Calculations on HfNbRuZn in I4/mmm (+3.38% shear strain between [001] and [110]) with PBEsol (remark: without LO-TO splitting) yield a top zone-centre optical mode of 218 cm^-1.

With SevenNet-0 (machine-learned potential), we obtain for AlGaBAs₃ in No. 156 (remark: without LO-TO splitting) a top zone-centre optical mode of 534 cm^-1.

With PBEsol, we obtain for BaCo2F6 in P-31m (remark: without LO-TO splitting) a top zone-centre optical mode of 445 cm^-1.

With HSE06, we obtain for CsNaCdS2 in I-4m2 (remark: without LO-TO splitting) a top zone-centre optical mode of 288 cm^-1.

With PET-MAD-S 1.6 (machine-learned potential), we obtain for Al₂W₃Ti₃C₄ in No. 156 (remark: without LO-TO splitting) a top zone-centre optical mode of 662 cm^-1.

Calculations on ZrInAgSe₃ in No. 11 with PBEsol (remark: without LO-TO splitting) yield a top zone-centre optical mode of 230 cm^-1.

Calculations on AuV in No. 123 with MACE-MPA-0 (machine-learned potential) (remark: without LO-TO splitting) yield a top zone-centre optical mode of 190 cm^-1.

With rVV10, we obtain for Hf3Se2 in I4/mmm (+1.5% uniaxial strain along [110], other dimensions held) (remark: without LO-TO splitting) a top zone-centre optical mode of 186 cm^-1.

With PBEsol, we obtain for Zn₄AgInLa₆ in No. 139 (under uniaxial strain of -2.4% in the [001] direction) (remark: without LO-TO splitting) a top zone-centre optical mode of 139 cm^-1.

Calculations on MoCu₂Br₆ in No. 148 with r²SCAN+rVV10 (remark: without LO-TO splitting) yield a top zone-centre optical mode of 225 cm^-1.

Calculations on BaNi2P2 in I4/mmm with HSE06 (remark: without LO-TO splitting) yield a top zone-centre optical mode of 339 cm^-1.

Calculations on IrV₃GeSi₃ in No. 146 with PET-OMat-S (machine-learned potential) (remark: without LO-TO splitting) yield a top zone-centre optical mode of 420 cm^-1.

With PBEsol, we obtain for Zn₃BeTe₄ in No. 160 (+2.25% shear, axes [11̄00] and [0001]) (remark: without LO-TO splitting) a top zone-centre optical mode of 467 cm^-1.

With PBEsol, we obtain for Li₂KCs₃P₂ in No. 6 (remark: without LO-TO splitting) a top zone-centre optical mode of 506 cm^-1.

With MACE-MPA-0 (machine-learned potential), we obtain for Bi₂Mg₂S₄BrCl in No. 8 (remark: without LO-TO splitting) a top zone-centre optical mode of 327 cm^-1.

With MACE-MPA-0 (machine-learned potential), we obtain for Ti2Pt2NiCuAl2 in P-4m2 (remark: without LO-TO splitting) a top zone-centre optical mode of 297 cm^-1.